V2CrNi in P4/mmm by r²SCAN → shear modulus 76.5 GPa, Young's modulus 199 GPa, Poisson ratio 0.30, density 7.14 g/cm³, hydrostatic bulk modulus 164 GPa, universal anisotropy index 0.05
BaCu2P2S6 in P-1 by r²SCAN → shear modulus 16.8 GPa, Young's modulus 43.8 GPa, Poisson ratio 0.31, density 3.35 g/cm³, hydrostatic bulk modulus 36.1 GPa, universal anisotropy index 1.7